Calculated properties

Task: estimate the r²SCAN result for In3C2 in P321.
Answer: net magnetic moment μ 0.00 Bohr magnetons per atom

Q: What does r²SCAN give for LaGaSiO5 in P-1 (no spin)?
A: The heat of formation is -2.98 eV per atom.

Q: What does r²SCAN give for Cr2Si in Pnma?
A: The density is 5.50 g/cc, the cohesive energy (E_coh) is 3.99 eV per atom and the total DOS at the Fermi energy is 0.501 per eV per atom.

Q: What does r²SCAN give for YFe2CAs in Cmcm?
A: The net magnetic moment μ is 0.00 Bohr magnetons per atom.

Task: estimate the r²SCAN result for ZrPt3Si in P4/nmm.
Answer: density 14.32 g/cc, cohesive energy (E_coh) 6.34 eV per atom and total DOS at the Fermi energy 0.421 per eV per atom

Q: What does r2SCAN+rVV10 give for FeScGeSe5 in R3m?
A: The heat of formation is -0.70 eV per atom.

Q: What does r²SCAN give for Ti2CrSn4 in Ama2?
A: The largest local moment is 3.33 Bohr magnetons, the net magnetization is 0.00 T, the absolute value of the spin polarization at E_F is 0.00 % and the energy change from FM to the most stable non-FM ordering is -10 meV per magnetic atom.

Task: estimate the r2SCAN+rVV10 result for Ba2Ag2PbBi2Te4 in P-3m1.
Answer: density 6.83 g/cc, signed distance to the hull of all other phases (positive above) 80 meV atom⁻¹, cohesive energy (E_coh) 3.46 eV per atom and total DOS at the Fermi energy 0.04 per eV per atom

Q: What does r²SCAN give for AlTiN in P63/mmc (remark: the magnetic order is undecided)?
A: The largest local moment is 0.22 Bohr magnetons, the net magnetization is 0.13 T, the absolute value of the spin polarization at E_F is 25 % and the energy change from FM to the most stable non-FM ordering is 3 meV per magnetic atom.

Task: estimate the r²SCAN result for Cu2TiO5 in P2_1/m.
Answer: heat of formation -1.44 eV per atom

Task: estimate the r2SCAN+rVV10 result for MgZrSe3 in R3c.
Answer: density 4.88 g/cc and cohesive energy (E_coh) 4.62 eV per atom

Q: What does r²SCAN give for MgBO2F in Pca2_1?
A: The density is 2.87 g/cc, the signed distance to the hull of all other phases (positive above) is 111 meV atom⁻¹ and the cohesive energy (E_coh) is 5.85 eV per atom.